DFT results

At the r2SCAN level, Zr6AuTe2 [#189] shows a formation energy of -0.7 eV atom⁻¹.
At the r2SCAN+U level, K$_3$Ni(CO$_3$)(PO$_4$) [No. 59] shows a formation energy of -2.1 eV atom⁻¹.
At the r2SCAN level, AgFeCr$_4$Se$_8$ [No. 216] shows a formation energy of -0.7 eV atom⁻¹.
According to r2SCAN+rVV10, CoC4N2H4Cl2 [Cmmm] has a formation energy of -0.3 eV atom⁻¹.
At the r2SCAN level, Hf2Ti3Ni2 [C2/m] shows a formation energy of -0.2 eV atom⁻¹.
At the r2SCAN+rVV10 level, RbBiZn$_2$Br$_8$ [No. 148] shows a formation energy of -1.1 eV atom⁻¹.
According to r2SCAN, Sc$_2$InPuO$_8$ [No. 65] has a formation energy of -2.8 eV atom⁻¹.
According to r2SCAN+rVV10, CaCd$_3$I$_8$ [No. 166] has a formation energy of -1.0 eV atom⁻¹.
At the r2SCAN level, Sc$_{12}$Co$_6$Ge [No. 204] shows a formation energy of -0.3 eV atom⁻¹.
At the r2SCAN level, SrAlH$_5$ [No. 57] shows a formation energy of -0.4 eV atom⁻¹.
According to r2SCAN, Pb$_2$P$_3$O$_{10}$ [No. 8] has a formation energy of -2.0 eV atom⁻¹.
At the r2SCAN+rVV10 level, HgC$_4$N$_2$H$_4$Br$_2$ [No. 74] shows a formation energy of -0.1 eV atom⁻¹.
At the r2SCAN+U level, triclinic Cu$_4$O(AsO$_4$)$_2$ shows a formation energy of -1.1 eV atom⁻¹.
According to r2SCAN, K$_4$CdNp$_3$O$_{12}$ [No. 229] has a formation energy of -2.7 eV atom⁻¹.
According to r2SCAN+rVV10, ordered AuI$_{0.75}$Cl$_{0.25}$ [No. 35] has a formation energy of -0.1 eV atom⁻¹.
At the r2SCAN+rVV10 level, SnAs$_2$ [No. 205] shows a formation energy of 0.0 eV atom⁻¹.